Computed values

NH3 adsorbed on Mo(110) precovered with 1.7 PhEt per nm², 1.75 nm² cell, PhEt: ethylbenzene / rev-vdW-DF2 (remark: the search may have missed a lower arrangement of the layer) / q_Bader(ads): 0.02 e / change in work function due to adsorption: -0.23 eV / upper end of the adsorbate's harmonic vibrational spectrum: 3420 1/cm
the gas-phase reaction BF3(thf) → BF3 + THF, thf: tetrahydrofuran / CCSD(T)//PBE0-D3(BJ) / bond dissociation enthalpy, ΔH_298: 71.4 kJ mol⁻¹
Sb_Ge in a puckered GeSe single layer without substrate / r2SCAN+rVV10 with spin–orbit coupling (remark: one charge is never the lowest in HSE06 (negative U); such values missed their lab check) / donor level (+/0) above Ev: 0.76 eV / donor level (+/0) below Ec: 0.80 eV / CTL (+1/0) w.r.t. vacuum: -4.21 eV / acceptor level (0/-) above Ev: 0.97 eV / acceptor level (0/-) below Ec: 0.60 eV / CTL (0/-1) w.r.t. vacuum: -4.00 eV
gas-phase DEA reaction SeO2Br + e⁻ → SeOBr⁻ + O / ωB97M-V//ωB97X-D3(BJ) (remark: not checked against measurements; a ground state's spin is unsure) / Eth (thermochemical, 0 K): 0.08 eV
O solute atom at the [1-10]-axis Σ11 symmetric tilt CSL boundary on the (332) plane of fcc Cu, one segregated atom for every 1.20 nm² of boundary / RPBE (remark: only its sign in r2SCAN was checked against measurements) / Rice-Wang ΔW_sep per solute, no solute migration to a better surface site after cleavage (< 0 embrittling): -0.96 eV
alpha-quartz SiO2 (P3221), Mg on Si's site next to interstitial H, charge -1, C1 symmetry / PBEsol at r2SCAN's lattice / bond length r(H–O) at the defect centre (72-site cell, one-point Brillouin-zone sampling): 1.007 Å / H···O separation between the defect's hydrogen atom and the nearest acceptor it points towards in the 72-site cell with a single k-point: 1.827 Å
4H-SiC (P63mc), Mg on Si's site, 4H polytype, charge -1, spin 1/2, on the quasi-cubic site of Si, about Cs symmetry, nucleus: Si with 4 C at 1.85 to 1.89 Å, 1.85 Å from the atom with the most spin, mean of 2 alike / PBEsol on HSE06 geometries (remark: a mean over unlike nuclei or directions; the isotropic part lacks core polarization) / Fermi-contact hyperfine coupling a for silicon-29: 16.7 MHz / A_dip(²⁹Si) (A∥ = A_iso + 2A_dip): 0.35 MHz
formation of [Ga(NH3)2(H2O)4]³⁺ from [Ga(NH3)(H2O)5]³⁺ and NH3 in water with loss of H2O / r2SCAN-D4/SMD//B3LYP-D4 with 12 explicit outer waters (remark: the same calculation in ωB97M-V/SMD missed its lab check; the method's mean absolute error on like measurements is 1.9 log units) / log₁₀ K_bind (25 °C): 3.8
ZrGa2 (Cmmm), crystal structure from r2SCAN, cell edges a, c, b in order of increasing length / PBEsol / areal ballistic conductance for transport normal to the (001) plane: 0.310 ×10¹⁵ S/m² / areal ballistic conductance for transport normal to the (100) plane: 0.468 ×10¹⁵ S/m² / areal ballistic conductance for transport normal to the (010) plane: 0.420 ×10¹⁵ S/m² / areal ballistic conductance for transport normal to the (110) plane: 0.469 ×10¹⁵ S/m² / areal ballistic conductance for transport normal to the (101) plane: 0.422 ×10¹⁵ S/m² / areal ballistic conductance for transport normal to the (011) plane: 0.325 ×10¹⁵ S/m²
the aqueous cleavage of the Ga-O bond of Ga(OH)2(H2O)-OGa(OH)2(H2O) (a cluster model of Ga2O3) by HF2⁻, 3 further explicit waters, etchant at 1 mol/L, a path on which the metal first binds the new group / LC-ωPBE-D3(BJ)/SMD//B3LYP-D4 (remark: this method missed its lab check; in ωB97M-V/SMD it lies below a neighboring minimum, so is no barrier from that side; includes the metal's uptake of water; the metal may hold too few waters; forms with a further bridge, which can be much lower, were left out) / Gibbs energy of activation for TS1 measured from the separated reactants (Ga-F formation and H transfer, 25 °C): 17.3 kJ mol⁻¹ / ΔG‡ of TS2 (Ga–F bond making with H transfer, 25 °C) measured from the separated reactants: -1.7 kJ mol⁻¹ / G(TS3, Ga-O breaking) − ΣG(isolated reactants) at 25 °C: -7.3 kJ mol⁻¹
beta-silicon nitride, beryllium atom occupying a silicon lattice site (Be_{Si}), direction-averaged, defect charge -2, carrier-phonon scattering not included / PBEsol (partly with r2SCAN force constants) + T-matrix and Boltzmann transport (remark: the same calculation in r2SCAN missed its lab check on dopants that give free carriers; the defect's scattering is probably a little low; the change in the bonds probably reaches beyond the atoms calculated; this method makes the pure crystal's conductivity far too high) / lattice thermal conductivity (LTC) with 1 × 10^17 defects/cm^3 at T = 300 K: 163 W m⁻¹ K⁻¹ / kL (300 K, defect conc. 1e18 cm⁻³): 162 W m⁻¹ K⁻¹ / κ_lat(300 K) at a defect concentration of 1×10¹⁹ cm⁻³: 158 W m⁻¹ K⁻¹ / lattice thermal conductivity (LTC) with 1 × 10^20 defects/cm^3 at T = 300 K: 130 W m⁻¹ K⁻¹ / phonon thermal conductivity at 300 K and a defect density of 1 × 10²¹ cm⁻³: 69.6 W m⁻¹ K⁻¹
the reaction SiClF* → SiCl* + F* on Si/Ti-terminated C54-TiSi2(131) (axes a < b < c) / optB88-vdW//rev-vdW-DF2 (remark: not checked against measurements) / ΔrE for separately adsorbed species: -0.29 eV
gas-phase ion-pair formation e⁻ + InCl3(py) → InCl3⁻ + pyridine⁺ + e⁻, py: pyridine / PBE0-D3(BJ)//ωB97X-D3(BJ) (remark: not checked against measurements) / Eth (thermochemical, 0 K): 7.89 eV
a-In-Ga-O (cation ratio In:Ga = 2:1), metal with a share of the trapped electrons at interstitial H (charge -1; with two electrons trapped on metals) / r2SCAN (remark: such values missed their lab check, which had only other elements; a learned potential made the glass; some sites may ionize in a larger cell; some sites aren't minima in HSE06; some sites include a lasting rearrangement of the glass; most sites are probably less stable than at charge +1) / mean magnitude of the ¹¹⁵In quadrupolar coupling constant C_Q over 11 sites where that atom is In: 274 MHz / ¹¹⁵In quadrupole coupling e²qQ/h (C_Q), smallest magnitude among 11 sites occupied by In: 101 MHz / largest absolute ¹¹⁵In quadrupole coupling constant C_Q among 11 sites where the atom is In: 461 MHz / 1σ spread in the magnitude of C_Q(¹¹⁵In) across 11 In sites: 118 MHz
amorphous In-Zn oxide (In:Zn = 1:1), In atom (bonded to 5 O; 3.98 Å from the defect) at interstitial H (charge +1; as a hydroxyl; nearest metals Zn at 2.2 Å, Zn at 2.3 Å, In at 2.4 Å, Zn at 2.8 Å and In at 2.9 Å) / LAK on r2SCAN geometries (remark: such values missed their lab check, which had only other elements; a learned potential made the glass) / ¹¹⁵In quadrupolar coupling constant C_Q: -297 MHz
gas-phase reaction Pb(OiPr)4 → PbH(OiPr)3 + Me2CO / ωB97M(2)//PBE0-D3(BJ) (remark: not checked against measurements) / reaction enthalpy ΔHr at T = 298 K: 46.5 kJ mol⁻¹
a-Al2O3-coated WSe2 monolayer, O atom (bonded to 1 H at 0.96 Å and 1 Al at 1.76 Å with an angle of 114°; 1.1 Å into the amorphous Al2O3 from the interface) in a stack / PBEsol ΔSCF on HSE06+D3(BJ) geometries (remark: atoms' shifts narrowly missed their lab check; one small model of the interface) / O 1s binding energy shift relative to the average inside the amorphous Al2O3: -0.27 eV / initial-state O 1s core-level shift with respect to the average line position inside the a-Al2O3: -0.37 eV / final-state screening component of the O 1s XPS shift from the mean line in the bulk-like region of the amorphous Al2O3: 0.10 eV
gaseous IrHF2⁺, quartet, cation of: difluorohydridoiridium / ωB97X-D3(BJ) / harmonic vibrational wavenumber (mode 1 of 6, in increasing order): 159 1/cm / harmonic vibrational wavenumber (mode 2 of 6, in increasing order): 191 1/cm / harmonic vibrational wavenumber (mode 3 of 6, in increasing order): 684 1/cm / harmonic vibrational wavenumber (mode 4 of 6, in increasing order): 783 1/cm / harmonic vibrational wavenumber (mode 5 of 6, in increasing order): 797 1/cm / harmonic vibrational wavenumber (mode 6 of 6, in increasing order): 2390 1/cm
borophosphosilicate glass with three B and two P to 14 Si (modelled as Si28B6P4O75), reaction P-O + HF → P-F + H-O of one molecule with one P-O bond, at one 1.57 Å bond picked for a low transition state and for a low product, with the attacked P bonded to 4 O, and the leaving O to 1 P and 1 Si at an angle of 151° to the bond / PBE0-D3(BJ) on r2SCAN+rVV10 geometries (remark: barely checked against measurements; the glass is a bond-switching model; other bonds change too; probably about 0.2 eV too low, to judge by coupled cluster on molecules; the highest of 2 saddles; the H passes by way of another atom; a higher saddle may lie on the way) / energy of the transition state with respect to the separated reactants (free molecule and glass): 0.50 eV / activation energy relative to the molecule's lowest-energy state next to the bond: 1.10 eV
fluorinated α-Al2O3(0001) with 10.2 F/nm², reaction Al* + 3 F* + 3 HNMe2(g) → Al vacancy + Al(NMe2)3(g) + 3 HF(g) at a top Al atom (originally bonded to 3 F and 3 O), after surface restructuring, in a cell of 1.37 nm² / r2SCAN+rVV10 (remark: this method missed its lab check on which materials etch; the starting site has a lower form; the surface has many rebuilt forms, and lower ones may exist) / overall reaction energy, normalised to the number of atoms removed: 7.90 eV
SiO2 on polar-face GaN, Ga atom (bonded to 4 N at 1.94 to 1.97 Å; 4.9 Å from the defect's centre; 5.9 Å into the GaN from the interface at the Ga face (0001) of GaN) at interstitial H (charge -1; 5.2 Å into the GaN from the interface at the Ga face (0001) of GaN) in a stack / r2SCAN ΔSCF on HSE06 geometries (remark: atoms' shifts narrowly missed their lab check; one small model of the interface) / ΔEB(Ga 2p) relative to the same atom in the defect-free system: -0.30 eV
NiAl (CsCl prototype), Σ3 (112)[1-10] symmetric tilt grain boundary, Mn on Ni site, one segregated atom for every 0.80 nm² of boundary / PBEsol (remark: not checked against measurements) / change in ideal work of separation per segregant atom, Rice-Wang thermodynamic model, segregant at its most favourable site on either fracture surface (negative if embrittling): 0.06 eV
the gas-phase reaction Hf(N(CH3)2)4 + Si(NH2)4 → Hf(NHSi(NH2)3)(N(CH3)2)3 + HN(CH3)2, second reactant: a molecular model of an amino group; surface modeled: silicon nitride / ωB97X-D3(BJ) / r(Hf–N) of the reacting bond in the first reactant: 2.05 Å / Mayer bond index for the Hf-N bond that reacts in the first reactant: 1.04 / Hirshfeld atomic charge on hafnium in reactant 1: 0.70 e / H–N bond length (reacting bond, second reactant): 1.01 Å / Mayer's bond order for the reacting hydrogen-nitrogen bond in the second-listed reactant: 0.95
the gas-phase dissociative ionization e⁻ + AsH → As⁺ + H + 2 e⁻ / ωB97M-V//ωB97X-D3(BJ) (remark: not checked against measurements; an atom's spin-orbit lowering may be too small) / Eth (thermochemical, 0 K): 12.39 eV